Simulation summary

Q: What does r²SCAN+rVV10 give for interstitial O (Oᵢ) in tetragonal Al₂SbAs (space group P4̄m2) (chemically ordered alloy)?
A: The distance between O and its nearest neighbor Al in the +1 charge state is 1.81 Å, the distance between O and its nearest neighbor Al in the 0 charge state is 1.81 Å, the distance between O and its nearest neighbor Al in the -1 charge state is 1.83 Å and the distance between O and its nearest neighbor Al in the -2 charge state is 1.99 Å.